DFT results

Ni(CH2CHCH2)(a) → Ni(a) + CH2CHCH2(a) on the NiAl(100) surface terminated by Al by RPBE//rev-vdW-DF2 → activation energy (E_a) relative to the adsorbed reactant state 0.78 eV
an O vacancy with added N near the interface of monoclinic HfO2(001) on amorphous SiO2, 1.5 Å into the monoclinic HfO2 from interface 1 by HISS (remark: one site in one model; a lower state of another sort isn't counted; not checked against measurements) → binding energy of N relative to a free N atom (positive if bound), charge state +2 before and after binding 3.04 eV, binding energy (positive if bound) relative to a free N atom (Fermi level at mid-gap of monoclinic HfO2) 4.86 eV
H2* → 2 H* on Al/Rh-terminated RhAl(110) with 3.0 N(CH3)2 per nm² preadsorbed, 1.01 nm² surface supercell by optB88-vdW//rev-vdW-DF2 (remark: the same calculation in rev-vdW-DF2 missed its lab check on clean surfaces' barriers) → activation energy of the reverse reaction from the separately adsorbed products 0.72 eV, transition-state level on the energy profile, with the gas-phase reactant as zero -0.17 eV, transition-state energy relative to that on the clean surface, both referenced to the gas phase 0.21 eV
Ge(111), with one H on each top Ge atom, etch step (*Ge)SiH2Cl + HF(g) → *GeH + SiH2ClF(g) (HF breaking the last Si-Ge back bond), 1.25 nm² cell by HSE06-D3(BJ)//r2SCAN+rVV10 with a ωB97M-V cluster correction (remark: r2SCAN+rVV10 missed its lab check on barriers) → ΔE‡ relative to the adsorbed reactants 1.68 eV, barrier height relative to the separated reactants 1.48 eV, reverse activation barrier with respect to the adsorbed final state 2.63 eV
diffusion of the interstitial B along the Σ9 (221)[1-10] symmetric tilt grain boundary in CsCl-type RuAl by RPBE (remark: not checked against measurements; some host atoms leave their sites in the lowest form) → E_segr vs the same defect in bulk RuAl (<0 = bound) -1.57 eV
initially bare diamond(100), with symmetric dimers (2×1), after adsorbing 15.8 HF per nm², removal of one surface atom as CF2(g), surface unit cell of 1.01 nm² by rev-vdW-DF2//r2SCAN+rVV10 (remark: not checked against measurements; an upper bound; r2SCAN+rVV10's magnetism here may be an artefact) → E_removal (easiest site found, any ligands from the surface) 5.68 eV
reaction Al(CH3CH(CH2)CH3)3* → Al(CH3CH(CH2)CH3)2* + CH3CH(CH2)CH3* on Al-terminated θ-CuAl2(001) precovered with 7.1 Cl per nm², 1.83 nm² surface supercell by rev-vdW-DF2 (remark: this method missed its lab check on clean surfaces' barriers; the surface itself rearranges; it may split as it lands; the layer rearranges into a higher form than its reference, and a lower one may exist) → activation energy (E_a) relative to the adsorbed reactant state 0.97 eV
Ag (space group Fm-3m), under (110)[001] shear, all other stress components relaxed by DFT (r2SCAN) (remark: past the first instability in r2SCAN) → length of the most stretched Ag–Ag bond at 17.5% shear strain 3.141 Å, length of the most stretched Ag–Ag bond at 21% shear strain 3.205 Å, length of the most stretched Ag–Ag bond at 23% shear strain 3.247 Å, length of the most stretched Ag–Ag bond at 24.5% shear strain 3.281 Å, length of the most stretched Ag–Ag bond at 26.2% shear strain 3.323 Å, length of the most stretched Ag–Ag bond at 28% shear strain 3.367 Å
monoclinic ZrO2 (space group P2_1/c), C atom occupying an O lattice site complexed with a C atom occupying an O lattice site, charge -1, spin 1/2, on the O site with 4 Zr at a mean 2.21 Å and the O site with 3 Zr at a mean 2.09 Å, about C1 symmetry, nucleus: Zr with 5 O at 2.04 to 2.51 Å and 2 C at 2.14 to 2.18 Å, 2.18 Å from the atom with the most spin by DD-PBE0 on HSE06 geometries (remark: this charge is never the stable one) → N↑ − N↓ in the atom's Voronoi cell 0.018 electrons
W (space group Im-3m), Pt on W's site next to a vacancy of W, in the lowest form on its migration path by RPBE (remark: the same calculation in PBEsol missed its lab check) → defect relaxation volume -6.4 Å³
amorphous phase of In-Ga-Zn-O with 1:4:1 cation stoichiometry, In atom (neighbours O at 2.07, 2.16, 2.18, 2.21 and 2.32 Å; H at 1.85 Å; nearest metal Ga at 3.02 Å; 1.85 Å from the defect) at interstitial H (charge -1; as H on metal; nearest metals In at 1.9 Å, Ga at 1.9 Å, Zn at 2.6 Å, Ga at 2.8 Å and Zn at 3.1 Å) by HSE06 ΔSCF on r2SCAN geometries (remark: not checked against measurements; a learned potential made the glass; usually not the lowest form at this charge; includes a lasting rearrangement of the glass; without the cell's charged background, about 0.2 eV higher per unit of positive charge) → In 3d BE shift vs. mean In BE of the defect-free film 0.10 eV
process H2O + GeF3(NH2) → NH3 + GeF3(OH) in the aqueous phase, undissociated species, c = 1 mol/L, pure H2O as implicit solvent only by LC-ωPBE-D3(BJ)/SMD//B3LYP-D4 (remark: checked against only a few measurements) → free energy of reaction ΔG_r (T = 25 °C) -0.7 kJ/mol
ferroelectric LiTaO3 (space group R3c), F on O's site by DD-RSH-CAM (remark: this method missed its lab check) → (0/+) charge transition level below the CBM 0.60 eV
nitrided SiO2 on the polar faces of 4H-SiC, Si atom (bonded to 3 O at 1.65 to 1.69 Å and 1 Si at 2.56 Å; 1.4 Å from the defect's centre; 5.6 Å into the amorphous SiO2 from the interface at the Si face (0001) of 4H-SiC) at an O vacancy (charge 0; 5.4 Å into the amorphous SiO2 from the interface at the C face (000-1) of 4H-SiC) in a stack by hybrid DFT (HSE06) (remark: one small model of the interface) → q_IAO(Si) in the ground state 1.41 e
amorphous InGaZnO4 quenched at 3 K/ps, O atom (bonded to 1 In, 2 Ga and 1 Zn; to 1 In, 1 Ga and 2 Zn without the defect; 3.15 Å from the defect) at an O vacancy (charge +2; the missing O was bonded to 2 In and 1 Ga; nearest metals Ga at 2.3 Å, In at 2.5 Å, Zn at 2.6 Å, In at 2.9 Å and Zn at 3.2 Å) by DFT (r2SCAN) (remark: not checked against measurements; a learned potential made the glass; includes a lasting rearrangement of the glass; without the cell's charged background, about 0.2 eV higher per unit of positive charge; with the core hole its sign may differ) → initial-state oxygen 1s core-electron binding energy minus its mean value in the film without defects 0.39 eV, initial-state ΔBE(O 1s) vs. the same atom without the defect 0.51 eV
amorphous phase of In-Ga-Zn-O with 2:1:3 cation stoichiometry, O atom (bonded to 2 In and 2 Zn; 3.78 Å from the defect) at an O vacancy holding one H (charge +1; as H on metal; the missing O was bonded to 2 In and 2 Zn; nearest metals Zn at 1.8 Å, In at 2.0 Å, In at 2.5 Å, Zn at 2.7 Å and In at 3.5 Å) by HSE06 on r2SCAN geometries (remark: such values missed their lab check; a learned potential made the glass) → ¹⁷O quadrupolar coupling constant C_Q 2.46 MHz
β-Si3N4(0001) (NH2: 6.0 nm⁻², NH: 6.0 nm⁻²), band of the scissor of CH2 bonded to C and Si (one mode per cell) at the reacting site after the step N-H* + Si(nPr)(OMe)3 → N-Si(nPr)(OMe)2* + MeOH, 1.5 nm² supercell by r2SCAN+rVV10 (remark: such values missed their lab check in r2SCAN+rVV10; the product may have lower forms) → harmonic normal-mode frequency 1434 cm-1, harmonic wavenumber ν̃ of the deuterated analogue (D instead of H) 1054 cm-1
α-cristobalite SiO2(101) surface with 4.9 single silanol groups per nm², band of the Si-O stretch of O bonded to Hf and Si (mixed with the Hf-O stretch of O bonded to Hf and Si; one mode per cell) at the reacting site before the step O-HfI3* + H2S → O-HfI2(SH)* + HI (earlier: HfI4 binds at O-H and loses I as HI), 1.6 nm² supercell by r2SCAN+rVV10 (remark: such values missed their lab check in r2SCAN+rVV10) → harmonic normal-mode frequency 1018 cm-1, harmonic wavenumber ν̃ of the deuterated analogue (D instead of H) 1019 cm-1
clean rutile TiO2(110) surface, ligand transfer O* + SF4 → O-SF3* + F*, which hands F to a top Ti atom (originally bonded to 5 O), surface unit cell of 1.15 nm² by HSE06-D3(BJ)//r2SCAN+rVV10 (remark: not checked against measurements; sensitive to the slab's thickness) → energy of adsorption before the reaction step (negative if bound) -0.77 eV, E(product) − E(separated reactants) -1.53 eV
reaction Mo(PF3)* → Mo* + PF3* on Mo/N-terminated β-Mo2N(001) by rev-vdW-DF2 (remark: further bonds break past the saddle) → d_TS(Mo-P), breaking bond 3.66 Å, ν‡ (magnitude of the imaginary frequency, fixed slab) 57 cm-1, total net Bader charge of the adsorbed species in the TS geometry -0.81 e, ZPE difference between transition state and initial state -0.02 eV
breaking of the Si-O bond by H2O attack on Si(CH3)(OH)2-OSiH3 (a molecular model of low-k organosilicate) in aqueous media, with 1 more explicit water, in pure H2O, direct path bypassing any adduct by PBE0-D3(BJ)/SMD//B3LYP-D4 (remark: this method missed its lab check) → effective activation Gibbs energy at 25 °C (maximum rise above the lowest preceding minimum, reactants included) 124.2 kJ/mol, base-10 logarithm of the per-bond Eyring rate (s⁻¹) in neat water at 25 °C -9.0
bond scission in HCOOH* to give HCO* and OH* on Mo(321) with a pre-existing CO adlayer of density 9.0 nm⁻², 1.11 nm² surface supercell by harmonic transition-state theory on r2SCAN+rVV10//rev-vdW-DF2 (remark: the same calculation in rev-vdW-DF2 missed its lab check on clean surfaces' barriers; the layer rearranges into a higher form than its reference, and a lower one may exist; the layer has a lower arrangement that the search missed; the barrier may be too high, as the path starts above the reactants' lowest state; the search may have missed a lower arrangement of the layer) → log10 of the backward rate constant in site⁻¹ s⁻¹ at 300 °C and unit coverages -1.9
amorphous gallium-zinc oxide (1:1 Ga:Zn), O atom (bonded to 1 Ga and 2 Zn; 2.89 Å from the defect) at interstitial H (charge +1; as a hydroxyl; nearest metals Zn at 2.4 Å, Zn at 2.4 Å, Zn at 2.6 Å, Ga at 2.7 Å and Zn at 2.7 Å) by DFT (r2SCAN) (remark: not checked against measurements; a learned potential made the glass; includes a lasting rearrangement of the glass; without the cell's charged background, about 0.2 eV higher per unit of positive charge; with the core hole its sign may differ) → initial-state oxygen 1s core-electron binding energy minus its mean value in the film without defects -0.25 eV, initial-state ΔBE(O 1s) vs. the same atom without the defect 0.04 eV
ZrHfO4 (space group Pc), C atom occupying an O lattice site complexed with H at an interstitial site, O site, CN = 1 Hf + 2 Zr, ⟨d⟩ = 2.11 Å, M = 0 μB (q = +1) and 1 μB (q = 0) by DFT (r2SCAN) (remark: one charge is never the lowest (negative U); this method missed its lab check) → (0/+) charge transition level above the VBM 2.29 eV, (0/+) charge transition level below the CBM 2.18 eV